DFT results

HSE06 hybrid DFT predicts that TcMgBr6 (space group #162) has a calculated lowest direct bandgap of 2.51 eV.

HSE06 hybrid DFT predicts that AuBO3 (space group P21/c) has a calculated lowest direct bandgap of 2.87 eV, a calculated electronic band gap E_g with SOC included of 2.75 eV and a calculated min. direct gap (incl. SOC) of 2.82 eV.

r2SCAN meta-GGA gives UCdLi2Se4 (space group #10) a calculated lowest direct bandgap of 0.63 eV.

HSE06 hybrid DFT gives Hg2Mg2CsAs3 (space group #115) a calculated lowest direct bandgap of 0.89 eV, a calculated electronic band gap E_g with SOC included of 0.81 eV and a calculated min. direct gap (incl. SOC) of 0.81 eV.